Calculated properties

compound & space group & case & method & remark & γ_surf [J/m^2] \\
\hline
GeSe2(110) & Pa-3 & 9.6 Å film & DFT (PBEsol) & - & 0.24 \\
Cu2Sb-type MnAlGe(100) & P4/nmm & 9.6 Å film & DFT (LDA) & doubtful: it includes the strain energy of another functional's geometry & 1.73 \\
Al2PAs(11-20) & P3m1 & 9.9 Å film & DFT (PBE) & - & 0.70 \\
zinc-blende CdSe(110) & F-43m & 6.5 Å film & PET-MAD-S 1.6 (machine-learned potential) & - & 0.40 \\
Hf-Ta compound Hf2Ta3 & C2/m & (100)-oriented surface, 13.8 Å film & PET-OMAD-S (machine-learned potential) & - & 1.88 \\
Ta2NbGe6 (tantalum niobium germanide) & C222 & (001)-oriented surface, 13.6 Å film & DFT (PBE) & - & 1.76 \\
TiPdSi2 (titanium palladium silicide) & Pmn21 & (100)-oriented surface, 3.9 Å film & vdW-DF & doubtful: it includes the strain energy of another functional's geometry & 1.14 \\
TiVC2 (titanium vanadium carbide) & R-3m & (10-10)-oriented surface, 5.2 Å film & DFT (LDA) & doubtful: it includes the strain energy of another functional's geometry & 4.33 \\
RbSbF6(11-20) & R-3 & 3.9 Å film & DFT (PBEsol) & - & 0.08 \\
LiBaGaP2 (lithium barium gallium phosphide) & I-4m2 & (100)-oriented surface, 7.9 Å film & MACE-MPA-0 (machine-learned potential) & - & 0.63 \\
RuNiSi4 (ruthenium nickel silicide) & C2/m & (100)-oriented surface, 12.5 Å film & MACE-MPA-0 (machine-learned potential) & - & 1.21 \\
YP (yttrium phosphide) & Fm-3m & (001)-oriented surface, 11.2 Å film & DFT (LDA) & - & 0.94 \\
Pt-Pd compound Pt4Pd & C2/m & (100)-oriented surface, 4.0 Å film & DFT (PBEsol) & - & 2.20 \\
GaAl2P3 (gallium aluminum phosphide) & I-4m2 & (100)-oriented surface, 7.7 Å film & DFT (LDA) & doubtful: it includes the strain energy of another functional's geometry & 1.08 \\
MoSiC2(11-20) & P63mc & 7.8 Å film & DFT (LDA) & doubtful: it includes the strain energy of another functional's geometry & 2.21 \\
In2S2Se(100) & C2 & 14.8 Å film & DFT (PBE) & - & 0.27 \\
Si2N2O(010) & Cmc21 & 5.5 Å film & DFT (PBEsol) & doubtful: it includes the strain energy of another functional's geometry & 2.15 \\
ZrNb & P21/m & (001) surface, 5.7 Å film & SevenNet-l3i5 (machine-learned potential) & - & 1.50 \\
Zn2SSe(010) & Pmc21 & 13.7 Å film & DFT (PBE) & - & 0.30 \\
Mg2CdO3 & Immm & (010) surface, 6.7 Å film & revPBE & doubtful: it includes the strain energy of another functional's geometry & 0.59 \\
cubic NiO(001) & - & 6.3 Å film & DFT (PBE) & not the ground state & 0.63 \\
Hg2P3Cl(001) & C2/c & 11.2 Å film & DFT (PBE) & doubtful: it includes the strain energy of another functional's geometry & 0.47 \\
pyrite-type PdSe2(100) & - & 6.2 Å film & DFT (r2SCAN) & doubtful: it includes the strain energy of another functional's geometry & 0.26 \\
Sc2YN3 (scandium yttrium nitride) & P-3m1 & (10-10)-oriented surface, 5.6 Å film & DFT (PBE) & doubtful: it includes the strain energy of another functional's geometry & 2.96 \\
AlAs (aluminum arsenide) & - & (110)-oriented surface, 8.1 Å film & SevenNet-0 (machine-learned potential) & - & 0.58 \\
Pb3SeTe2(10-10) & P-3m1 & 7.8 Å film & DFT (LDA) & doubtful: it includes the strain energy of another functional's geometry & 0.49 \\
TiNbCN(11-20) & R3m & 4.6 Å film & DFT (r2SCAN) & - & 3.18 \\
Cs2GeCl6(111) & Fm-3m & 11.8 Å film & revPBE & doubtful: it includes the strain energy of another functional's geometry & 0.00 \\
BN & F-43m & (110) surface, 5.1 Å film & rSCAN & doubtful: it includes the strain energy of another functional's geometry & 2.89 \\
Pd-Li compound Pd3Li & Pm-3m & (111)-oriented surface, 9.0 Å film & DFT (r2SCAN) & doubtful: it includes the strain energy of another functional's geometry & 1.30 \\
InGa3AlP5 (indium gallium aluminum phosphide) & R3m & (11-20)-oriented surface, 5.9 Å film & DFT (r2SCAN) & - & 0.91 \\
δ-AuSn(10-10) & - & 7.5 Å film & DFT (PBE) & doubtful: it includes the strain energy of another functional's geometry & 0.57 \\